Calculated properties

rhombohedral Zr₂CN [R-3m] by r2SCAN meta-GGA -> field gradient Vzz (Zr) 0.37 ×10²¹ V/m², field gradient's asymmetry (Zr) 0.00, quadrupole coupling size (Zr) 1.57 MHz, highest NQR line (Zr) 0.470 MHz, field gradient Vzz (C) 0.13 ×10²¹ V/m², field gradient's asymmetry (C) 0.00
trigonal HfZrN [P3m1] by r2SCAN meta-GGA -> reflectance (450 nm) 43 %, reflectance (550 nm) 46 %, reflectance (633 nm) 47 %, reflectance (650 nm) 47 %
tetragonal C₄H₈Br₄Si [P-42₁c] by r²SCAN+rVV10 -> nearest neighbours (C–H) 1.09 Å, nearest neighbours (Si–C) 1.87 Å, nearest neighbours (C–Br) 1.97 Å
orthorhombic Ta₄Mn₃Ru [Pmmm] by r2SCAN meta-GGA -> electrons per atom (filled shells, Ta 5d) 3.9, band centre from the Fermi level (filled shells, Ta 5d) -3.32 eV, electrons per atom (filled shells, Mn 3d) 6.0, band centre from the Fermi level (filled shells, Mn 3d) -2.27 eV, electrons per atom (filled shells, Ru 4d) 7.3, band centre from the Fermi level (filled shells, Ru 4d) -3.92 eV
tetragonal Sc₅Rh₄Pt [P4/mmm] by r2SCAN meta-GGA -> interband ε2 (3 eV) 5.9, interband ε2 (5 eV) 13
Hf2C [R-3m] by r2SCAN meta-GGA -> permittivity at 633 nm (ε1) -1.9, permittivity at 633 nm (ε2) 17
cubic Ra₂MgPoO₆ [Fm-3m] by r²SCAN shifted to the HSE06 gap -> direct absorption at 589 nm 1.5 per μm, efficiency of an ideal solar cell 0.5 μm thick by direct absorption 17.6 %
triclinic K₂AgSbCl₆ [P-1] by r²SCAN+rVV10 shifted to the HSE06 gap -> refractive index at long wavelengths 2.00, electronic permittivity 4.02, refractive index at 589 nm 2.12, birefringence at long wavelengths 0.039, birefringence at 589 nm 0.056, Abbe number 11
orthorhombic HfAu₄ [Pnma] by r2SCAN meta-GGA -> mean Bader basin volume (Hf) 12.6 Å³, mean Bader basin volume (Au) 19.1 Å³
tetragonal Ta₅Mn₄Fe [P4/mmm] by r2SCAN meta-GGA -> volume 14 Å³ per atom
monoclinic C₁₂H₁₆N₄NiO₄S [C2/c] by r²SCAN+rVV10 -> Curie Weiss temperature 0.090 K
Zr2TiNiPd3As4 [Pm] by r2SCAN meta-GGA -> energy of formation -0.9 eV per atom